First-principles data

When tin ditelluride (SnTe2) (#139) is calculated with rev-vdW-DF2, the near-Fermi-level density of states (DOS, window half-width ≈ 0.4 eV) is 0.610 states/eV per atom. We ran r²SCAN on Ag substituting for Au in BaAu2Ga2 (I4/mmm) (1 in 10) and found that its near-Fermi-level density of states (DOS, window half-width ≈ 0.4 eV) is 0.499 states/eV per atom. When SnTeS (#105) is calculated with r²SCAN+D3(BJ)-ATM, the near-Fermi-level density of states (DOS, window half-width ≈ 0.4 eV) is 0.216 states/eV per atom. When Ba3Sc2TaO9 (#164) is calculated with WC, the near-Fermi-level density of states (DOS, window half-width ≈ 0.4 eV) is 0.531 states/eV per atom. We ran r²SCAN on Ag5SnSe6 (C2/m) and found that its near-Fermi-level density of states (DOS, window half-width ≈ 0.4 eV) is 0.407 states/eV per atom. When a neutral O interstitial in Ti5NbAl6 (Immm) (36-atom cell) is calculated with vdW-DF3-opt2, the near-Fermi-level density of states (DOS, window half-width ≈ 0.4 eV) is 0.745 states/eV per atom. We ran TASK on a substitutional Zr impurity at the W site (Zr(W)) in VWCr2 (#123) (1-in-8 replacement) (remark: doubtful: the average over energy may be far from the value at the Fermi level itself, and can even change the other way) and found that its near-Fermi-level density of states (DOS, window half-width ≈ 0.4 eV) is 0.654 states/eV per atom. When ordered Mg0.5Zn0.5Pd (#123) is calculated with GGA-PBEsol, the near-Fermi-level density of states (DOS, window half-width ≈ 0.4 eV) is 0.266 states/eV per atom. When a neutral Ba antisite on the Y site (BaY) in BaYMn4P4 (#123) (calculated in a cell of 40 atoms) is calculated with HSEsol, the near-Fermi-level density of states (DOS, window half-width ≈ 0.4 eV) is 0.407 states/eV per atom, the spin polarisation near the Fermi level is -8.42 %, the cell spin magnetic moment is 56.18 μ_B and the largest local spin magnetic moment μ_spin is 3.466 μ_B. We ran r²SCAN on LiTcF6 (Fm-3m) and found that its near-Fermi-level density of states (DOS, window half-width ≈ 0.4 eV) is 0.999 states/eV per atom. When Fe3Al2Ge (P63/mmc) is calculated with HSE, the near-Fermi-level density of states (DOS, window half-width ≈ 0.4 eV) is 0.352 states/eV per atom, the spin polarisation near the Fermi level is -35.22 % and the largest local spin magnetic moment μ_spin is 2.552 μ_B. We ran BEEF-vdW on a substitutional Pb impurity at the Al site (PbAl) (site 2 of 3) in Ti4MoAl3 (#123) (1-in-12 replacement) and found that its near-Fermi-level density of states (DOS, window half-width ≈ 0.4 eV) is 0.819 states/eV per atom. We ran GGA-PBEsol on Nb substituting for Ta (12-fold site) in Ta3B2 (P4/mbm) (1 in 24) and found that its near-Fermi-level density of states (DOS, window half-width ≈ 0.4 eV) is 0.286 states/eV per atom. We ran rVV10 on a substitutional Cl impurity at the Te site (ClTe) (site 1 of 7) in TiMo3STe7 (#6) (1-in-14 replacement) and found that its near-Fermi-level density of states (DOS, window half-width ≈ 0.4 eV) is 0.603 states/eV per atom. We ran HSE on ordered Ta2.5Nb1.5N3 (#12) and found that its near-Fermi-level density of states (DOS, window half-width ≈ 0.4 eV) is 0.271 states/eV per atom and its ΔH_mix relative to Nb4N3 (I4/mmm) and Ta4N3 (I4/mmm) is 5.187 meV/atom. We ran vdW-DF3-opt2 on a neutral Ag monovacancy (VAg) (site 1 of 4) in Ag9Zn2Al (#123) (calculated in a cell of 24 atoms) (remark: doubtful) and found that its near-Fermi-level density of states (DOS, window half-width ≈ 0.4 eV) is 0.276 states/eV per atom. We ran GFN1-xTB (tight binding) on titanium monosulfide (TiS) (#187) and found that its near-Fermi-level density of states (DOS, window half-width ≈ 0.4 eV) is 2.729 states/eV per atom. When MgLaZnIn2 (#119) is calculated with SOGGA, the near-Fermi-level density of states (DOS, window half-width ≈ 0.4 eV) is 0.371 states/eV per atom. We ran LDA on a substitutional N impurity at the O site (NO) in La3GaO (#166) (1-in-7 replacement) and found that its near-Fermi-level density of states (DOS, window half-width ≈ 0.4 eV) is 0.582 states/eV per atom. When a neutral Mg vacancy in MgMnPd6 (I4mm) (32-atom cell) is calculated with MS0, the near-Fermi-level density of states (DOS, window half-width ≈ 0.4 eV) is 0.747 states/eV per atom, the spin polarisation near the Fermi level is -11.16 % and the largest local spin magnetic moment μ_spin is 4.198 μ_B. When a neutral Ca antisite on the Pd site (CaPd) (site 2 of 4) in CaMg2Pd9 (#123) (calculated in a cell of 24 atoms) is calculated with SCAN, the near-Fermi-level density of states (DOS, window half-width ≈ 0.4 eV) is 0.637 states/eV per atom. We ran BEEF-vdW on Sr2CaAg2 (#127) and found that its near-Fermi-level density of states (DOS, window half-width ≈ 0.4 eV) is 0.675 states/eV per atom. When a neutral Zr interstitial (Zr(i)) in Zr3TaSe7Te (#8) (calculated in a cell of 36 atoms) is calculated with r²SCAN+D3(BJ), the near-Fermi-level density of states (DOS, window half-width ≈ 0.4 eV) is 0.309 states/eV per atom. When a substitutional Zr impurity at the Sc site (ZrSc) in ScTiNi (#62) (1-in-8 replacement) is calculated with N12, the near-Fermi-level density of states (DOS, window half-width ≈ 0.4 eV) is 0.953 states/eV per atom.